Simulation summary

Q: What does PW91 give for cobalt monosilicide (space group P63/mmc) (started as NiAs type) (remark: doubtful: it includes the strain energy of another functional's geometry)?
A: The energy relative to the P213 structure is 211.0 meV/atom.

Task: estimate the PET-OMAD-S+D3(BJ) (machine-learned potential) result for α-quartz silicon(IV) oxide.
Answer: energy relative to the P213 structure -20.58 meV/atom

Q: What does PBEsol give for ruthenium monosilicide (space group P4/nmm) (remark: doubtful: it includes the strain energy of another functional's geometry)?
A: The energy relative to the P213 structure is 176.1 meV/atom.

Task: estimate the PBE result for iron monosilicide (space group Fm-3m) (remark: not the ground state; doubtful: it includes the strain energy of another functional's geometry).
Answer: energy relative to the P213 structure 778.6 meV/atom

Q: What does LDA give for nickel monosilicide (space group Pmmn) (remark: doubtful: it includes the strain energy of another functional's geometry)?
A: The energy relative to the P213 structure is -42.97 meV/atom.

Q: What does PBEsol give for manganese silicide (space group F-43m) (remark: doubtful: it includes the strain energy of another functional's geometry)?
A: The energy relative to the P213 structure is 1410 meV/atom.

Task: estimate the PET-OMAD-S (machine-learned potential) result for osmium monosilicide (space group P63/mmc) (started as wurtzite).
Answer: energy relative to the P213 structure 869.8 meV/atom